Calculated properties

## interstitial B at the Σ11 (113)[1-10] symmetric tilt grain boundary in fluorite NiSi2, one solute atom per 0.72 nm²
PBEsol results
remark: not checked against measurements
Δ(2γ_int) per solute atom in the Rice-Wang model, solute at its most stable site on either fracture surface (negative = embrittling): 0.04 eV

## beta-silicon nitride, nitrogen monovacancy (V_N), on the N site with 3 Si neighbours at a mean 1.74 Å, net spin 1 μB at charge -2 and 0 μB at charge -3
HISS results
remark: a lower electronic state was found; such barriers missed their lab check, and real ones can be far lower
classical electron capture barrier at charge -2 from the configuration coordinate diagram: 0.06 eV
Marcus electron-capture barrier, q = -2: 0.07 eV

## Si solute at the Σ13(320)[001] symmetric tilt grain boundary of fcc Cu, substituting for Cu, 1.45 solute atoms per nm²
r2SCAN results
closest Si-Cu approach: 2.25 Å
net Bader charge of the Si solute atom: 0.20 e
extra boundary-normal displacement of the grains compared with the clean boundary (positive = expansion): 0.01 Å

## oxidation of SiH2(GeH3)–GeH3 (SiGe model cluster) at the Si–Ge bond by CH3COOOH(aq), 3 further explicit waters, etchant at 1 mol/L, an alternative to the lowest path found, multistep oxidation
LC-ωPBE-D3(BJ)/SMD//B3LYP-D4 results
remark: this method missed its lab check; ωB97M-V's barriers for Ge and SiGe are far above those from measured etch rates
Gibbs energy of activation at 25 °C taken as the largest increase from the reactants or any preceding minimum: 140.2 kJ mol⁻¹

## gas-phase dissociation AlMe3(C2H4) → AlMe3 + C2H4
ωB97M-V//ωB97X-D3(BJ) results
remark: not checked against measurements
BDE at 0 K: 0.31 eV

## amorphous InGaZnO_x (In/Ga/Zn molar ratio 2/1/2), O atom (bonded to 1 In and 3 Zn at 2.00 to 2.09 Å), defect-free, quenched sample 3
r2SCAN results
remark: such values missed their lab check; a learned potential made the glass
nuclear quadrupole coupling constant C_Q of ¹⁷O: 1.47 MHz
quadrupolar asymmetry parameter η_Q: 0.59

## amorphous In-W oxide (In:W = 14:1)
r2SCAN results
remark: a learned potential made the glass; not checked against measurements
share of In atoms that are 4-coordinate: 2 %
share of In atoms that are 5-coordinate: 34 %
share of In atoms that are 6-coordinate: 61 %
share of In atoms that are 7-coordinate: 4 %

## wurtzite aluminum nitride [P6_3mc], boron interstitial (B_i), charge +1, no free-carrier scattering, averaged over directions
r2SCAN + T-matrix and Boltzmann transport results
remark: this method missed its lab check on dopants that give free carriers; the defect's scattering is probably a little low
number density of defects degrading the 300 K lattice thermal conductivity by 10%: 5.2e+18 per cm³
number density of defects degrading the 300 K lattice thermal conductivity by 50%: 8.4e+19 per cm³